DFT results

At the HISS level, the (110) surface plane of Ga₂LaSc [Fm3̄m] (12.5 Å slab) (remark: doubtful: it includes the strain energy of another functional's geometry) shows a surface energy γ of 1.00 J m⁻².
According to BLYP+D3(BJ), the (112̄0) surface plane of CaHSbZn [R3m] (8.6 Å slab) has a surface energy γ of 0.92 J m⁻².